Calculated properties

| Formula | Case | Method | Remark | Fragmentation energy at 0 K [eV] |
|---|---|---|---|---|
| dissociation of gaseous PO2I⁺ into PO2 and I⁺ | - | ωB97M-V//ωB97X-D3(BJ) | not checked against measurements | 1.78 |
| gas-phase dissociation CoCp(CNMe)⁻ → Co(CNMe) + Cp⁻ | CNMe: methyl isocyanide | ωB97M-V//ωB97X-D3(BJ) | not checked against measurements; spin-contaminated | 2.48 |